DFT results

Within LDA, Ag3Al5 (P3m1) is found to have a DOS within ~0.4 eV of E_F of 0.362 states/eV per atom.
The (100) surface plane of Cu2Ge3O8 (#12) (slab thickness = 14.4 Å) was studied in r2SCAN (remark: not the ground state), where its net magnetic moment μ equals 0.2 μ_B/atom.